Calculated properties

formula & system & method & result \\
\hline
one molecule of HCl on a freestanding graphene monolayer missing one six-membered ring, with one hydrogen atom on each of the 6 pore-edge atoms & in its physisorption well & r2SCAN+rVV10 & distance between the center of mass and the sheet midplane 2.41 angstrom; lateral offset d∥ of the centre of mass relative to the defect centre 0.61 angstrom; angle between the line from the molecule's Cl to its H and the normal that points away from the sheet 114 degrees; q_Bader(molecule) 0.00 e; min. r(H_mol···C_sheet) 2.41 angstrom; shortest distance from the molecule's H to the sheet's H 2.27 Å \\
one NO molecule on free-standing monolayer h-BN with a triangular nine-atom hole (six B and three N) whose 9 rim atoms each carry one H & at the transition state for passing through & r2SCAN+rVV10 & distance between the center of mass and the sheet midplane 0.58 angstrom; lateral offset d∥ of the centre of mass relative to the defect centre 0.55 angstrom; angle between the line from the molecule's N to its O and the normal that points away from the sheet 149 degrees; q_Bader(molecule) -0.03 e; min. r(N_mol···H_sheet) 2.18 angstrom; min. r(O_mol···H_sheet) 2.17 angstrom \\